{"compound": "reaction TiCpCl3(g) + 10 SiHCl3(g) → TiSi2(s) + 7 SiCl4(g) + SiCl2(g) + 5/2 C2H4(g) + H2(g) + 3 HCl(g)", "method": "rev-vdW-DF2", "remark": "this method missed its lab check, putting depositions too far uphill", "electronic reaction energy [eV]": 4.56, "reaction free energy with each gas at 1 bar (200 °C) [eV]": 2.85, "reaction free energy with each gas at 1 bar (300 °C) [eV]": 2.48, "reaction free energy with each gas at 1 bar (400 °C) [eV]": 2.11}
{"compound": "clean α-Al₂O₃(0001) surface", "system": "Ti atom (bonded to 4 O, and to 3 O of the surface) of intact adsorbed Ti(OiPr)4, surface coverage 0.73 nm⁻²", "method": "HSE06 ΔSCF on r2SCAN+rVV10 geometries", "remark": "not checked against measurements; less sure, as electrons probably drifted into a level that the hole pulls down; less sure for a transition metal in a compound", "core-level Ti 2p3/2 binding-energy shift (relative to Ti bonded to 4 O in gaseous Ti(OiPr)4) [eV]": 1.31}
{"compound": "gaseous Pt(triaz)2", "system": "triaz: 1,3-diisopropyltriazenido", "method": "PBE0-D3(BJ)", "dipole moment [D]": 0.06, "HOMO energy [eV]": -5.40, "theoretical HOMO-LUMO gap [eV]": 4.32, "zero-point energy [kJ/mol]": 1078.9, "standard entropy at 298 K [J/(mol K)]": 671, "harmonic wavenumber of the strongest infrared band [cm-1]": 1420}
{"compound": "gas-phase dissociation c-C4H3F5 → C4H3F4 (SMILES F[C]1CC(F)C1(F)F) + F", "system": "parent molecule: 1,1,2,2,3-pentafluorocyclobutane", "method": "r2SCAN-D4//ωB97X-D3(BJ)", "remark": "not checked against measurements", "bond dissociation energy at 0 K [eV]": 4.90}
{"compound": "NH₃* → NH₂* + H* on ethylbenzene-precovered Mo(110) (1.7 molecules/nm²)", "system": "1.75 nm² cell, PhEt: ethylbenzene", "method": "harmonic transition-state theory on rev-vdW-DF2", "remark": "this method missed its lab check on clean surfaces' barriers; the search may have missed a lower arrangement of the layer", "log10 of the forward rate constant in s⁻¹ (200 °C)": 6.9, "log10 of the forward rate constant in s⁻¹ (300 °C)": 7.8, "log10 of the forward rate constant in s⁻¹ (400 °C)": 8.5, "log10 of the backward rate constant in s⁻¹ (300 °C, per site at unit coverages)": -0.9}
{"compound": "cobalt monosilicide", "space_group": "No. 198", "system": "Mn_{Co}", "method": "DFT-PBEsol", "remark": "it's magnetic in only some functionals", "local magnetic moment of the Mn defect atom along the cell's [μB]": 0.00}
{"compound": "silanol-terminated (101) alpha-cristobalite SiO₂ with 4.9 Q³ Si-OH sites per nm²", "system": "ordered monolayer of the silanetriol C12H12O3Si (O-H* + R-Si(OH)3 → O-Si(OH)2R* + H2O, R = biphenyl-4-yl)", "method": "r2SCAN+rVV10 on rev-vdW-DF2 geometries", "remark": "not checked against measurements; the silanes aren't cross-linked; a small difference, which magnifies errors; at one density or more, includes a rearrangement of the surface", "reaction energy per added molecule (on going from 2.45 to 4.90 per nm², negative if favourable) [eV]": -0.9}
{"compound": "dissociative attachment of a free electron to CoO₂ (gas phase, products CoO⁻ and O)", "method": "PBE0-D3(BJ)//ωB97X-D3(BJ)", "remark": "not checked against measurements; a ground state's spin is unsure", "thermochemical threshold energy at 0 K [eV]": 1.93}
{"compound": "Pd grown pseudomorphically on Al(111)", "method": "DFT-PBEsol", "remark": "the same calculation in r2SCAN+rVV10 missed its lab check on wetting", "energy per atom to add monolayer 1 from the unstrained bulk metal (negative if it wets) [eV]": -0.77, "energy per atom to add monolayer 2 from the unstrained bulk metal [eV]": 0.14, "energy per atom to add monolayer 3 from the unstrained bulk metal [eV]": 0.11, "change in surface energy from the first monolayer, against the bulk metal [J/m²]": -1.76, "binding energy per atom of the first monolayer against free atoms (positive if bound) [eV]": 5.21, "energy per atom to bury the first monolayer under the substrate's top layer [eV]": -0.61}
{"compound": "gas-phase reaction Bi(OEt)3 + H2O → Bi(OH)(OEt)2 + EtOH", "method": "PBE0-D3(BJ)", "remark": "not checked against measurements", "reaction enthalpy at 298 K [kJ/mol]": 1.9, "reaction entropy at 298 K and 1 bar [J/(mol K)]": 22}
{"compound": "Ag at the coincidence interface of Cu(111) with β-Si3N4(0001)", "system": "one solute atom per 0.50 nm², matched at 9:1 surface cells, rotated by 0°, Si3N4 strained by -0.3% and -0.3%", "method": "DFT-r2SCAN", "remark": "not checked against measurements; an idealized interface, with no sites tried inside the Si3N4", "segregation energy from a substitutional site in bulk Cu (negative if bound) (most stable site) [eV]": -0.29}
{"compound": "amorphous Ga-Zn oxide (Ga:Zn = 1:5)", "system": "Zn atom (with a share of the trapped electrons; neighbours O at 2.02, 2.06 and 2.17 Å; nearest metal Zn at 2.51 Å; 3.29 Å from the defect) at an O vacancy holding one H (charge -1; as H on metal; the missing O was bonded to 4 Zn; nearest metals Zn at 1.8 Å, Zn at 1.8 Å, Zn at 2.2 Å, Zn at 2.7 Å and Zn at 3.3 Å)", "method": "HSE06 ΔSCF on r2SCAN geometries", "remark": "not checked against measurements; a learned potential made the glass; metals trap two of the electrons, and in HSE06 such forms are almost never as stable as charge +1; without the cell's charged background, about 0.2 eV higher per unit of positive charge", "core-level Zn 2p binding-energy shift (relative to its element's mean in the defect-free film) [eV]": -0.23}
{"compound": "arsenic triselenide", "space_group": "No. 12", "system": "Mo_{As}, 4i site, CN = 6 (Se), d_avg = 2.68 Å, each μ equal to that of the pure element", "method": "rev-vdW-DF2 with HSE06 band edges", "remark": "not checked against measurements", "formation energy with Fermi level in mid gap [eV]": -0.06, "most stable charge with Fermi level in mid gap [e]": 1}
{"compound": "InGaZnO₄ (R3m) containing 1.4×10²¹ cm⁻³ of Nb_Ga defects (11.1% of Ga sites)", "system": "layered Ga/Zn ordering, periodically repeated neutral impurities of Cs symmetry, r2SCAN lattice of the pure host crystal, spin-orbit coupling not included", "method": "LAK on r2SCAN geometries", "remark": "not checked against measurements; another form is close in energy, and other methods may prefer it; one dopant per cell can't show mixed charge states", "number of free electrons per dopant": 1}
{"compound": "AlTa₂C", "space_group": "No. 194", "system": "vacancy-assisted Cu migration, occupying the Al lattice site, associated with a missing Al atom", "method": "optB86b-vdW on r2SCAN geometries", "remark": "not checked against measurements; activation energies built on it missed their lab check", "migration barrier (within the (001) plane) [eV]": 0.66, "top of the highest hop in which the guest moves (above the lowest guest-vacancy pair) [eV]": 0.56}
{"compound": "Sn-atom interstitial in amorphous SiCN:H film material with hydrogen concentration of 39 at.%", "system": "charge 0 e, most stable site in each amorphous cell, cell-averaged", "method": "DFT-r2SCAN", "remark": "the glass is a bond-switching model", "Bader charge of Sn [e]": 0.79, "net spin moment [μB]": 0}
{"compound": "reaction iPr-dad* → 2 CH3CH(CH3)NCH* on Al/Ni-terminated NiAl(110)", "system": "iPr-dad: 1,4-diisopropyl-1,4-diazabutadiene", "method": "r2SCAN+rVV10//rev-vdW-DF2", "remark": "not checked against measurements", "reaction energy (each species adsorbed separately) [eV]": -0.18}
{"compound": "iridium", "space_group": "No. 225", "system": "free-standing (111) nanofilm (thickness 0.67 nm), 3 atomic layers thick, top surface covered by an ordered hydrogen overlayer at 7.8 atoms nm⁻²", "method": "PBEsol on rescaled r2SCAN geometries", "remark": "this method missed its lab check on elements' work functions", "work function (mean of the top and bottom faces) [eV]": 5.44}
{"compound": "pair of neutral S and Cl atoms in vacuum", "system": "pair energy minus the sum of the isolated-atom energies, lowest state found", "method": "scalar-relativistic r2SCAN", "remark": "not checked against measurements", "interaction energy (0.45 Å apart) [eV]": 904.8, "interaction energy (0.5 Å apart) [eV]": 674.1, "interaction energy (0.6 Å apart) [eV]": 403.0, "interaction energy (0.7 Å apart) [eV]": 260.6, "interaction energy (0.8 Å apart) [eV]": 175.1, "interaction energy (0.9 Å apart) [eV]": 117.1}
{"compound": "adsorbate-free Ge(100) with buckled Ge-Ge dimers in a p(2×2) arrangement", "system": "O atom (bonded to H and C) of intact adsorbed HCOOH, surface coverage 0.78 nm⁻²", "method": "r2SCAN on r2SCAN+rVV10 geometries", "remark": "less sure, as electrons probably drifted into a level that the hole pulls down", "Bader charge of O (with the core hole, counting its charge) [e]": -0.73, "adsorbate's gain of Bader electrons with the core hole (which overstates the charge transfer)": 0.41}
{"compound": "single Cr atom on free-standing monolayer 1H-MoS₂ with a V_MoS3 vacancy complex (one Mo and three neighbouring S, cut from the upper face)", "method": "rev-vdW-DF2 on r2SCAN+rVV10 geometries", "remark": "the same calculation in r2SCAN+rVV10 missed its lab check", "binding energy (at its deepest site, against the free atom, positive if bound) [eV]": 4.88, "energy relative to the free atom (at the transition state for passing through) [eV]": -4.75, "energy relative to an adatom on the pristine sheet (at its deepest site) [eV]": -3.50, "energy relative to an adatom on the pristine sheet (at the transition state for passing through) [eV]": -3.37}
{"compound": "W(110) with 0.9 Br/nm² on the terrace", "system": "etch step *WBr + *Br → WBr2(g) (the W is an adatom, and takes Br from the terrace), cell area 1.13 nm²", "method": "transition-state theory on r2SCAN+rVV10", "remark": "not checked against measurements; a higher saddle may lie on the way; the initial surface has a lower form; the products lie above the transition state", "log10 of the rate constant of crossing the barrier in s⁻¹ (25 °C)": 6.7, "log10 of the rate constant of crossing the barrier in s⁻¹ (250 °C)": 9.3, "log10 of the rate constant of crossing the barrier in s⁻¹ (600 °C)": 10.6}
{"compound": "cyclo[CH₂CH₂CH₂CHCH] ring adsorbed on Si-terminated PtSi(011) (b < a < c setting)", "method": "rev-vdW-DF2", "zero-point energy change on adsorption [eV]": 0.05, "net Bader charge on the adsorbate [e]": -1.10, "work function change on adsorption (one adsorbate per 1.58 nm²) [eV]": -0.43, "highest harmonic wavenumber of the adsorbate [cm-1]": 2992}
{"compound": "titanium monosilicide", "space_group": "No. 62", "system": "Pt_{Ti}", "method": "DFT-r2SCAN", "remark": "not checked against measurements", "formation energy relative to that of Pt's most stable site (extreme Ti-rich limit, where a native defect costs no energy) [eV]": 4.37, "formation energy relative to that of Pt's most stable site (extreme Si-rich limit, where a native defect costs no energy) [eV]": 0.00, "formation energy relative to that of Pt's most stable site (chemical potentials midway between their two extremes) [eV]": 0.86}
{"compound": "fluorine interstitial (F_i) in amorphous In-Ga oxide with In:Ga = 1:5", "system": "site where it relaxes to a fluoride ion in charge state -1, F coordinated to two Ga atoms at 2.03 and 2.09 Å, EF at the CBM, relative to ½F₂", "method": "HISS", "remark": "a learned potential made the glass; not checked against measurements; one site in one model", "formation energy (charge -1) [eV]": -3.67}
{"compound": "reaction SiI* + H* → HI* + Si* on Si-terminated tetragonal MoSi2(112) precovered with 7.3 Si per nm²", "system": "A = 1.24 nm²", "method": "rev-vdW-DF2", "remark": "this method missed its lab check on clean surfaces' barriers; the search may have missed a lower arrangement of the layer; only an estimate, as no saddle converged; the clean surface's value is doubtful", "energy of the transition state less that on the clean surface, both relative to the gas [eV]": 1.42}
{"compound": "reaction Rh(acac)* + O* → Rh* + CH3C(O)2CHC(CH3)O* on Rh(111)", "system": "acac: acetylacetonate", "method": "harmonic transition-state theory on rev-vdW-DF2", "remark": "this method missed its lab check on barriers; the saddle is only one stage's, and another may be higher; DFT didn't follow the whole path", "log10 of the forward rate constant in s⁻¹ (200 °C, per site at unit coverages)": -2.2, "log10 of the forward rate constant in s⁻¹ (300 °C, per site at unit coverages)": 0.3, "log10 of the forward rate constant in s⁻¹ (400 °C, per site at unit coverages)": 2.1, "log10 of the backward rate constant in s⁻¹ (300 °C, per site at unit coverages)": 10.4}
{"compound": "pair of neutral Ti and W atoms in vacuum", "system": "most stable electronic state found within the spin-unrestricted approach", "method": "scalar-relativistic MP2", "remark": "unlike r2SCAN's", "net number of unpaired spins (1.5 Å apart)": 0.00}
{"compound": "gas-phase ion-pair formation e⁻ + InH3(NHMe2) → InH2(NHMe2)⁺ + H⁻ + e⁻", "method": "B2GP-PLYP-D3(BJ)//ωB97X-D3(BJ)", "remark": "not checked against measurements", "thermochemical threshold energy at 0 K [eV]": 7.98}
{"compound": "Ni(CH₂CHCH₂)* → Ni(CH₂CHCH)* + H* on the Si-terminated NiSi₂(111) surface", "method": "harmonic transition-state theory on RPBE//rev-vdW-DF2", "remark": "the barrier may be too low, as DFT didn't follow the whole path", "log10 of the forward rate constant in s⁻¹ (200 °C)": -6.2, "log10 of the forward rate constant in s⁻¹ (300 °C)": -2.8, "log10 of the forward rate constant in s⁻¹ (400 °C)": -0.5, "log10 of the backward rate constant in s⁻¹ (300 °C, per site at unit coverages)": 5.1}
{"compound": "clean (101̄0) face of beta-Si₃N₄", "system": "etch step Cl2(g) → Cl (on 1 N) + Cl (on 1 Si), with the surface's N-Si parted (Cl2 breaking its Cl-Cl bond), in-plane cell area of 1.32 nm²", "method": "rev-vdW-DF2//r2SCAN+rVV10", "remark": "not checked against measurements", "reaction energy (from the separated reactants to the product) [eV]": -3.77}
{"compound": "TiN(100) (clean surface)", "system": "reaction HfCl4 → HfCl3* + Cl* at a full inhibitor layer of butanethiol (bound by BuSH → C4H9S* + ½ H2; 5.6 per nm²), supercell area of 1.78 nm²", "method": "optB88-vdW//r2SCAN+rVV10", "remark": "not checked against measurements; from a constrained structure, not a true saddle; the inhibitors move aside, over an unknown barrier; the reference layer relaxed to a lower form; the top may be a constrained point on the way into the layer", "transition-state energy (relative to the separated reactants) [eV]": 2.20, "activation barrier (from the adsorbed state) [eV]": 2.64, "shift of the transition-state energy by the inhibitor (inhibited less uninhibited surface, each at its best site) [eV]": 4.04}